DFT results

VTiCrTe$_4$ (Cm, no. 8), temperature: 300
functional: Boltzmann equation in the hybrid HSE06
mean width of the phonons, as a share of their frequency, at 300 K by the Boltzmann equation in HSE06: 2.37 %
share of the lattice thermal conductivity that is tunnelling between modes at 300 K by the Boltzmann equation in HSE06: 7.41 %

Cu2BeSnTe4 (I-4)
functional: a fit to the RPA's screening (on r²SCAN's bands)
inverse range of the screening: 1.18 Å⁻¹

Nb$_3$N$_2$ (R-3c, no. 167)
functional: rev-vdW-DF2
magnetic moment: 0.00 μB per atom

TlDy$_6$Si$_2$ (Immm, no. 71)
functional: r2SCAN
bulk modulus: 64 GPa